[PBEsol+DMFT] titanium tantalum vanadium nitride (Ti2TaVN2) in P4mm, #99, -1.5% biaxial (100) strain at constant perpendicular cell length: largest long-lived d-shell local moment in the paramagnetic state = 0.197 μB, largest equal-time local magnetic moment of any d shell = 1.816 μB, quasiparticle mass renormalisation = 1.198
[PBEsol+DMFT] zirconium niobium magnesium carbide (Zr3NbMg2C2) in P3m1, #156, ordered, space group P3m1, 17% unlike pairs: largest long-lived d-shell local moment in the paramagnetic state = 0.155 μB, largest equal-time local magnetic moment of any d shell = 1.726 μB, quasiparticle mass renormalisation = 1.025
[PBEsol+DMFT] TiB in Pnma: largest long-lived d-shell local moment in the paramagnetic state = 0.119 μB, largest equal-time local magnetic moment of any d shell = 1.575 μB, quasiparticle mass renormalisation = 1.145
[PBEsol+DMFT] SrRh2SiGe in P4/nmm, #129: largest long-lived d-shell local moment in the paramagnetic state = 0.044 μB, largest equal-time local magnetic moment of any d shell = 1.137 μB, quasiparticle mass renormalisation = 1.049
[PBEsol+DMFT] Ni3Co3Ga2 intermetallic in Pmmm, #47, (001) biaxial strain, ε = +3.6%: largest long-lived d-shell local moment in the paramagnetic state = 1.176 μB, largest equal-time local magnetic moment of any d shell = 1.685 μB, quasiparticle mass renormalisation = 2.870
[PBEsol+DMFT] CdMnSi in P4/nmm (remark: not the ground state): largest long-lived d-shell local moment in the paramagnetic state = 2.515 μB, largest equal-time local magnetic moment of any d shell = 2.959 μB
[PBEsol+DMFT] Sr2FeO3H in Immm, #71: largest long-lived d-shell local moment in the paramagnetic state = 4.518 μB, largest equal-time local magnetic moment of any d shell = 4.560 μB
[PBEsol+DMFT] TaMn2Ga in P4/mmm, +3.6% biaxial strain in the (001) plane, other dimensions held: largest long-lived d-shell local moment in the paramagnetic state = 1.184 μB, largest equal-time local magnetic moment of any d shell = 2.227 μB, quasiparticle mass renormalisation = 2.580
[PBEsol+DMFT] WPd4 intermetallic in I4/m, #87: largest long-lived d-shell local moment in the paramagnetic state = 0.014 μB, largest equal-time local magnetic moment of any d shell = 0.769 μB, quasiparticle mass renormalisation = 1.028
[PBEsol+DMFT] CrAu5 in C2/m, +2% uniaxial strain along [001]: largest long-lived d-shell local moment in the paramagnetic state = 4.430 μB, largest equal-time local magnetic moment of any d shell = 4.499 μB
[PBEsol+DMFT] RuSn2 intermetallic in Fm-3m, #225: largest long-lived d-shell local moment in the paramagnetic state = 0.122 μB, largest equal-time local magnetic moment of any d shell = 1.393 μB, quasiparticle mass renormalisation = 1.122
[PBEsol+DMFT] nickel nitride (Ni3N) in P6_322, #182, uniaxial [11-20] strain of -3%, laterally clamped: largest long-lived d-shell local moment in the paramagnetic state = 0.077 μB, largest equal-time local magnetic moment of any d shell = 1.071 μB, quasiparticle mass renormalisation = 1.505